Calculated properties

Crystal, Space group, System, Theory, Isomer shift against CaSnO3 or SnO2 (Sn) [mm/s], Quadrupole splitting (Sn) [mm/s], Field gradient Vzz (Sn) [×10²¹ V/m²], Field gradient's asymmetry (Sn)
ScTiSnC, "P63mc, No. 186", 119Sn Mössbauer effect, DFT (r2SCAN), 2.14, 2.75, -33.1, 0.00